{"compound": "La2RhPtP2", "space_group": "P-6m2, #187", "system": "(11-20) slab, 8.3 Å thick film", "method": "DFT (LDA)", "calculated band gap E_g [eV]": 0.00}
{"compound": "CaCu2GaGe", "space_group": "Imm2, #44", "system": "(100) slab, 12.0 Å thick film", "method": "DFT (LDA)", "remark": "doubtful: it includes the strain energy of another functional's geometry", "surface energy σ [J/m2]": 1.15}
{"compound": "TaNb2", "space_group": "I4/mmm", "system": "(001) surface, 14.8 Å film", "method": "rev-vdW-DF2", "remark": "doubtful: it includes the strain energy of another functional's geometry", "surface energy σ [J/m2]": 2.58}
{"compound": "ZrTi2V3C6", "space_group": "C2/m", "system": "Mo substituting for Ti, 1 in 4", "method": "DFT (PBEsol)", "remark": "doubtful: it relaxed to a cell whose proportions differ from the given one's by over 8%", "DOS within ~0.4 eV of E_F [states/eV per atom]": 0.420}
{"compound": "FrAuSe", "space_group": "Cmcm, #63", "system": "substitutional Hg impurity at the Au site, with 25% mercury", "method": "hybrid DFT (HSE06)", "calculated energy separation between the highest filled and lowest empty states [eV]": 0.000}
{"compound": "Sr2MgAu4Si3", "space_group": "P-4m2, #115", "system": "substitutional Ga impurity at the Si site (4-fold site), 1 in every 12 substituted", "method": "MACE-MPA-0 (machine-learned potential)", "substitution energy [eV]": -0.28}
{"compound": "Fe3Pt2", "space_group": "I4/mmm, #139", "method": "WC", "magnetization M [μB per atom]": 1.93}
{"compound": "V3B4", "space_group": "Immm", "system": "(010) surface, 4.5 Å film", "method": "DFT (LDA)", "E_vac − E_F [eV]": 4.89}